Calculated properties

According to DFT-PBEsol, Heusler CuAuZn2 (space group Fm-3m) (r2SCAN structure) (remark: the lattice has imaginary phonons at 295 K in one or more functionals) has a mean Fermi velocity of 13.8 ×10⁵ m/s.
At the r2SCAN+rVV10//rev-vdW-DF2 level, H abstraction from adsorbed BHOC(CH3)(CHC(CH3)(O)), giving BOC(CH3)(CHC(CH3)(O))* + H*, on Ir(111) (remark: the same calculation in rev-vdW-DF2 missed its lab check; no saddle, as the path falls straight to the products) shows an energy of the proposed path's top above the adsorbed reactant of 0.05 eV.
At the LAK on r2SCAN geometries level, a Ga atom (bonded to 5 O; to 4 O without the defect; 3.65 Å from the defect) at an O vacancy holding one H (charge -1; as H on metal; the missing O was bonded to 1 In, 1 Ga and 2 Zn; nearest metals Ga at 1.2 Å, Ga at 1.7 Å, Ga at 2.8 Å, Zn at 3.0 Å and In at 3.3 Å) in amorphous phase of InGaZnO4 (3 K/ps quench) (remark: such values missed their lab check; a learned potential made the glass; it may ionize in a larger cell; metals trap two of the electrons, and in HSE06 such forms are almost never as stable as charge +1) shows a quadrupole coupling C_Q of ⁷¹Ga of 18.0 MHz.
At the r2SCAN + T-matrix and Boltzmann transport level, the Co_Al defect in w-AlN (1 × 10^20 defects per cm^3, each with charge -1 and 3 unpaired electrons, no phonon scattering by free carriers) (remark: this method missed its lab check on dopants that give free carriers; leaves out scattering by the defect's spin or reorientation) shows a mean phonon-defect scattering rate from the mass change alone (2 THz) of 0.18 ns⁻¹, a mean phonon-defect scattering rate from the mass change alone (3 THz) of 1.1 ns⁻¹, a mean phonon-defect scattering rate from the mass change alone (4 THz) of 4.8 ns⁻¹, a mean phonon-defect scattering rate from the mass change alone (6 THz) of 72 ns⁻¹, a mean phonon-defect scattering rate from the mass change alone (8 THz) of 55 ns⁻¹ and a mean phonon-defect scattering rate from the mass change alone (12 THz) of 45 ns⁻¹.
According to r2SCAN+rVV10//rev-vdW-DF2, the reaction MoO2Br2* + B* → MoO2Br* + BBr* on Mo(321) (remark: the same calculation in rev-vdW-DF2 missed its lab check; the saddle has no imaginary mode on a rigid slab; close to its periodic image, so may depend on the cell's size; the barrier may be too low, as DFT didn't follow the whole path) has an activation barrier from the separately adsorbed reactants of 1.61 eV.
At the rev-vdW-DF2 level, the H-transfer step from adsorbed RuH2(PF3) to the Ru(0001) surface, RuH2(PF3)* → RuH(PF3)* + H* (remark: this method puts whole depositions too far uphill; a bond is so stretched that an adsorbate may be little more than its pieces; a ligand is bound by another atom than usual) shows a reaction energy (each species adsorbed separately) of -0.56 eV.
According to PBE0-D3(BJ)/SMD//B3LYP-D4 with 12 explicit outer waters, the aqueous equilibrium [Cu(C2O4)(H2O)]⁻ + C2O4²⁻ ⇌ [Cu(C2O4)2]³⁻ + H2O (ligand, in any protonation state: oxalate) (remark: the same calculation in ωB97M-V/SMD missed its lab check; the method's mean absolute error on like measurements is 2.2 log units) has a log10 of the binding constant at 25 °C of -0.2.
At the PBE0-D3(BJ)//ωB97X-D3(BJ) level, ion-pair production in the gas phase (e + CCl2BrI → CCl2I⁺ + Br⁻ + e) (remark: not checked against measurements) shows a thermochemical threshold energy at 0 K of 6.69 eV.
At the DFT-PBEsol level, the band of the antisymmetric deformation of CH3 bonded to C (mixed with the scissor of CH2 bonded to C and N; antisymmetric deformation of CH3 bonded to N; 7 modes per cell) at the reacting site after the step N-H* + Hf(NEtMe)4 → N-Hf(NEtMe)3* + HNEtMe on (101) facet of SiO2 (α-cristobalite) terminated by NH2 at an areal density of 4.9 nm⁻² (A_cell = 1.6 nm²) (remark: not checked against measurements; one of several forms of this termination; the product may have lower forms; rough, from few k-points) shows an infrared intensity (per cell, summed over both in-plane directions) of 31 km/mol.
According to ωB97M-V/SMD//B3LYP-D4, splitting of Si(OSiH3)2(OH)–CH3 (a cluster mimicking low-k organosilica) at the Si–C bond by HF under aqueous conditions (with 3 extra explicit water molecules and 1 M etchant, via an associative route) (remark: this method missed its lab check) has a Gibbs energy barrier at 25 °C (largest rise from the reactants or any minimum reached first) of 171.7 kJ/mol, a log10 of the Eyring rate per bond in s⁻¹ (25 °C, 1 mol/L of etchant) of -17.3 and a log10 of the second-order Eyring rate constant per bond in L mol⁻¹ s⁻¹ (25 °C, dilute limit) of -17.3.
According to r2SCAN+rVV10//rev-vdW-DF2, the elementary step Ta(HI)NI2(ad) → TaNI2(ad) + HI(ad) on ε-TaN(10-11) terminated by N atoms (remark: this method puts whole depositions too far uphill) has a reaction energy (each species adsorbed separately) of -0.69 eV.
According to ωB97M-V//ωB97X-D3(BJ), the gas-phase dissociative electron attachment e⁻ + TiCp(NMe2) → Ti(NMe2)⁻ + Cp (remark: not checked against measurements) has a thermochemical threshold energy at 0 K of 3.60 eV.
At the ωB97M-V//ωB97X-D3(BJ) level, the gas-phase dissociative ionization e⁻ + RuCl2(OH) → RuCl(OH) + Cl⁺ + 2 e⁻ (remark: not checked against measurements; a ground state's spin is unsure) shows a thermochemical threshold energy at 0 K of 15.57 eV.
At the PBEsol ΔSCF on r2SCAN geometries level, C_Al-V_Al in sapphire (Al2O3) (charge -2, atom: O with 3 Al at 1.76 to 1.85 Å, 2.0 Å from the defect) (remark: such values missed their lab check) shows a core-level O 1s binding-energy shift (relative to the perfect crystal) of -1.86 eV.
According to ωB97M-V//PBE0-D3(BJ), the gas-phase reaction Ag(Me-amd) + H2O → Ag(OH) + HMe-amd (Me-amd: N,N'-dimethylacetamidinato) (remark: not checked against measurements; the saddle lies below the separated products; the reactants first form a complex; the barrier from the reactants' complex may be much higher) has an activation enthalpy at 298 K (one step, from separated reactants) of -63.0 kJ/mol, a Gibbs energy of activation at 298 K and 1 bar (one step, from separated reactants) of -16 kJ/mol, a Gibbs energy of activation at 500 K and 1 bar (one step, from separated reactants) of 17 kJ/mol and a Gibbs energy of activation at 700 K and 1 bar (one step, from separated reactants) of 50 kJ/mol.
At the DFT-PBEsol level, a-Al2O3 sandwiched between two Pt(111) electrodes (interface-2) (remark: one small model of the interface; the same calculation in HSE06 failed its lab check on electron barriers) shows a hole barrier from the Fermi level to the oxide's VBM of 1.96 eV.